AlTaO4 [P-4m2] by AM05 (remark: doubtful) -> directional harmonic mean hole mass ⟨1/mh*⟩⁻¹ 0.999 mₑ
K2LiBiCl6 [P4/mmm] by PBE -> directional harmonic mean hole mass ⟨1/mh*⟩⁻¹ 1.989 mₑ, elastic stiffness constant C11 60.75 GPa, elastic stiffness constant C12 7.77 GPa, elastic stiffness constant C13 7.32 GPa, elastic stiffness constant C33 24.46 GPa
SnC7 [P-43m] by LDA -> directional harmonic mean hole mass ⟨1/mh*⟩⁻¹ 0.373 mₑ
LuScTa2O8 [C2] by r²SCAN+rVV10 -> directional harmonic mean hole mass ⟨1/mh*⟩⁻¹ 2.145 mₑ
LaInTe3 [P3m1] by PBE+D3(BJ) (remark: doubtful) -> directional harmonic mean hole mass ⟨1/mh*⟩⁻¹ 0.512 mₑ
BiSb5Se9, sheet, +2.4% uniaxial strain in its plane, at right angles to a shortest lattice vector, other dimensions held by PBEsol (remark: doubtful) -> directional harmonic mean hole mass ⟨1/mh*⟩⁻¹ 0.610 mₑ
SiGe [P3m1], +2.25% shear strain between [1-100] and [0001] by LDA (remark: doubtful: the gap is so narrow that the bands may be inverted) -> directional harmonic mean hole mass ⟨1/mh*⟩⁻¹ 0.159 mₑ
SnSiGeO6 [P1] by r²SCAN -> directional harmonic mean hole mass ⟨1/mh*⟩⁻¹ 3.742 mₑ
Ge4SSe3 [Pm] by rev-vdW-DF2 (remark: doubtful) -> directional harmonic mean hole mass ⟨1/mh*⟩⁻¹ 0.477 mₑ
ordered Hf0.25Ti0.75O2 [C222] by mBJ (remark: doubtful) -> directional harmonic mean hole mass ⟨1/mh*⟩⁻¹ 2.961 mₑ
Na2PbO2 [C2/c] by rSCAN (remark: doubtful) -> directional harmonic mean hole mass ⟨1/mh*⟩⁻¹ 6.293 mₑ
Rb4Si2GeCS2 [Cm], +2.4% [100] uniaxial strain by PBE+D3 (remark: doubtful) -> directional harmonic mean hole mass ⟨1/mh*⟩⁻¹ 2.421 mₑ